gas-phase abstraction MoHCp(CO)3 + Cl → MoCp(CO)3 + HCl
functional: ωB97X-D3(BJ)
Hirshfeld partial charge on the Mo atom of the first product: 0.32 e
interatomic distance R(Cl-H) of the newly created bond in the second product: 1.28 Å
Mayer bond order of the new Cl-H bond in the second product: 0.99
Hirshfeld (stockholder) charge on the second product's Cl atom: -0.13 e